With HSE06, we obtain for monoclinic NiCoAs2S2 in P21, No. 4 a largest absolute integrated magnetization in any Ni atomic sphere of 0.94 μ_B, a largest absolute integrated magnetization in any Co atomic sphere of 0.53 μ_B and a largest absolute integrated magnetization in any As atomic sphere of 0.11 μ_B.